{"compound": "amorphous HfO2 with 6.7 OH per nm²", "system": "reaction O-H* + HfCl4 → O-HfCl3* + HCl at a full inhibitor layer of 1,2-ethanedithiol (bound by ethanedithiol + OH* → C2H5S2* + H2O; 3.3 per nm²), less one molecule per cell,, 1.19 nm² cell, gas at 10 Pa", "method": "transition-state theory on ωB97M-V//r2SCAN+rVV10", "remark": "not checked against measurements; an unconfirmed saddle; one patch of a glass that a learned potential made; with estimated vibrations", "Arrhenius Ea of the reaction from the adsorbed state at 250 °C [eV]": 1.12, "common logarithm of the forward reaction rate coefficient (per second, from the adsorbed state) at 250 °C": 2.3, "log10 of the reactive uptake coefficient at 250 °C": -0.5}
{"compound": "clean (111) facet of Cu", "system": "reaction Ru(EtCp)2 → Ru(EtCp)* + EtCp* (Ru(EtCp)2 = bis(ethylcyclopentadienyl)ruthenium) at a full inhibitor layer of butanoic acid (bound by nPrCOOH → C4H7O2* + ½ H2; 6.1 per nm²), 1.48 nm² cell, gas at 10 Pa", "method": "transition-state theory on r2SCAN+rVV10", "remark": "not checked against measurements; a surface atom is drawn up, over an unknown barrier; from a constrained structure, not a true saddle; the final products' energy is unknown; the inhibitors move aside, over an unknown barrier; with estimated vibrations", "log10 of the net rate per site in s⁻¹ at 150 °C, for this reaction in the absence of competing ones": -48.1, "log10 of the net rate per site in s⁻¹ at 250 °C, for this reaction in the absence of competing ones": -39.0, "log10 of the net rate per site in s⁻¹ at 350 °C, for this reaction in the absence of competing ones": -32.8}
{"compound": "a-SiO2 with an OH site density of 4.1 sites/nm²", "system": "reaction C10H23OSi* + H* → C10H24OSi at a full inhibitor layer of (dimethylamino)dimethyl(octyl)silane (bound by SiMe2(nOct)(NMe2) + H* → SiC10H23* + C2H7N; 2.8 per nm²), 1.45 nm² cell", "method": "transition-state theory on optB88-vdW//r2SCAN+rVV10", "remark": "r2SCAN+rVV10 missed its lab check on layers' densities and losses; a higher saddle may lie on the way; an unconfirmed saddle; one patch of a glass that a learned potential made; the slab has a lower form; with estimated vibrations", "Arrhenius activation energy in the forward direction at 250 °C [eV]": 1.65, "base-10 logarithm of the forward rate constant in s⁻¹ at 250 °C": -2.4, "log10(k_rev/s⁻¹) at 250 °C": 12.8}
{"compound": "bare cubic TaN(100), distorted", "system": "reaction aniline → NHPh* + H* (by N-H scission, on the surface's metal atoms), 1.54 nm² cell", "method": "r2SCAN+rVV10", "remark": "not checked against measurements; a structure isn't fully relaxed; the ideal slab's distortion is peculiar to this cell", "adsorbed-product state energy with respect to the isolated reactants [eV]": -2.45}
{"compound": "W(110), with half a layer of O in threefold hollows (2×1) versus methylated amorphous SiO2 (a model of SiOCH), with 2.8 Si-CH3 and 1.4 OH per nm²", "system": "initial uptake of bis(ethylcyclopentadienyl)ruthenium with no inhibitor, precursor at 10 Pa", "method": "transition-state theory on optB88-vdW//r2SCAN+rVV10 (no better than guessing on published processes)", "remark": "r2SCAN+rVV10 missed its lab check on sticking probabilities; first steps on ideal surfaces, not a film's selectivity; one patch of a glass that a learned potential made; the slab may have a lower form; this approach missed its lab check on selectivity; uptake on O-covered W may be too high; uptake on SiOCH may be too high", "log10 of the uptake rate on W covered with O relative to that on SiOCH, 250 °C": 14.0}
{"compound": "bare TiN(100)", "system": "reaction [C4H11O3Si]* + Mo(CO)6 → [C4H11O3Si]Mo(CO)5* + CO at a full inhibitor layer of butyltrihydroxysilane (bound by Si(nBu)(OH)3 → SiC4H11O3* + ½ H2; 5.6 per nm²), less one molecule per cell,, 1.78 nm² cell, gas at 10 Pa", "method": "transition-state theory on r2SCAN+rVV10", "remark": "not checked against measurements; a higher saddle may lie on the way; a structure isn't fully relaxed; from a constrained structure, not a true saddle; its electronic state is in doubt; the separated products may be too high; with estimated vibrations", "log10 of the net rate per site in s⁻¹ at 150 °C, for this reaction in the absence of competing ones": -28.2, "log10 of the net rate per site in s⁻¹ at 250 °C, for this reaction in the absence of competing ones": -23.2, "log10 of the net rate per site in s⁻¹ at 350 °C, for this reaction in the absence of competing ones": -19.7}
{"compound": "clean (110) facet of W", "system": "reaction C9H13O3Si* + H2O → SiPh(OMe)3 + OH* at a full inhibitor layer of trimethoxy(phenyl)silane (bound by SiPh(OMe)3 → SiC9H13O3* + ½ H2; 1.3 per nm²), 1.48 nm² cell", "method": "r2SCAN+rVV10", "remark": "this method missed its lab check on layers' densities and losses; a higher saddle may lie on the way; crowded by its periodic images; includes a rearrangement of the surface; some of the layer's molecules broke further as it was packed", "activation energy Ea referenced to the adsorbed state [eV]": 0.87}
{"compound": "clean (0001) facet of Ru", "system": "bis(acetylacetonato)dicarbonylruthenium adsorbed on a full inhibitor layer of acetylacetone (enol) (bound by Hacac → C5H7O2* + ½ H2; 2.5 per nm²), less one molecule per cell,, 1.57 nm² cell, gas at 10 Pa", "method": "transition-state theory on rev-vdW-DF2//r2SCAN+rVV10", "remark": "not checked against measurements; with estimated vibrations", "common logarithm of the fraction of sites occupied by the intact molecule at equilibrium at 250 °C, disregarding reactions": -2.8}
{"compound": "amorphous MoO3 with 4.1 OH per nm² (a model of molybdenum's native oxide), carrying the product of O-H* + Ru(tmm)(CO)3 → O-Ru(CO)3(tmm·H)*", "system": "reaction Ru(CO)3(tmm·H)* + H2 → RuH(CO)3(tmm·H)* + H* (with that H on an atom that held the fragment), 1.46 nm² cell, gas at 10 Pa", "method": "transition-state theory on rev-vdW-DF2//r2SCAN+rVV10", "remark": "not checked against measurements; a lower path may exist; one patch of a glass that a learned potential made; the path was followed in a higher electronic state; the product can fall back, so it assumes a further step that takes 1 s; with estimated vibrations", "log10 of the net rate per site in s⁻¹ at 150 °C, for this reaction in the absence of competing ones": -22.2, "log10 of the net rate per site in s⁻¹ at 250 °C, for this reaction in the absence of competing ones": -20.1, "log10 of the net rate per site in s⁻¹ at 350 °C, for this reaction in the absence of competing ones": -18.7, "log10 of the net rate per site in s⁻¹ at 450 °C, for this reaction in the absence of competing ones": -17.7}
{"compound": "amorphous Si3N4 film surface with NH2 and NH site densities of 4.3 and 4.3 nm⁻², respectively", "system": "reaction N-H* + HfCl4 → N-HfCl3* + HCl at a full inhibitor layer of octylphosphonic acid (bound by OctPO3H2 + NH2* → PC8H18O3* + NH3; 4.3 per nm²), less one molecule per cell,, 1.16 nm² cell, gas at 10 Pa", "method": "transition-state theory on optB88-vdW//r2SCAN+rVV10", "remark": "not checked against measurements; its edge-sharing tetrahedra may be unusually reactive; one patch of a glass that a learned potential made; the reference layer relaxed to a lower form; the slab has a lower form; with estimated vibrations", "log10 of the net rate per site in s⁻¹ at 150 °C, for this reaction in the absence of competing ones": -16.8, "log10 of the net rate per site in s⁻¹ at 250 °C, for this reaction in the absence of competing ones": -14.0, "log10 of the net rate per site in s⁻¹ at 350 °C, for this reaction in the absence of competing ones": -12.0}
{"compound": "Cl-passivated Si(100)-2×1 with each dimer atom bonded to one Cl", "system": "reaction Hf(NEtMe)4 → Hf(NEtMe)3* + NEtMe* (opening one of the surface's Si-Si bonds; Hf(NEtMe)4 = tetrakis(ethylmethylamido)hafnium), 1.18 nm² cell", "method": "r2SCAN+rVV10", "d(Hf–Si) of the new bond in the product [Å]": 3.21, "d(N–Si) of the new bond in the product [Å]": 1.74}
{"compound": "adsorbate-free amorphous Al2O3", "system": "reaction Ru(PhEt)(Et-chd) → Ru(PhEt)* + Et-chd (Ru(PhEt)(Et-chd) = (1-ethyl-1,4-cyclohexadiene)(ethylbenzene)ruthenium), 1.11 nm² cell", "method": "ωB97M-V//r2SCAN+rVV10", "remark": "r2SCAN+rVV10 missed its lab check on barriers; a higher saddle may lie on the way; a lower path may exist; crowded by its periodic images; one patch of a glass that a learned potential made; the saddle may be that of another motion", "ETS relative to the separated reactants [eV]": -0.21}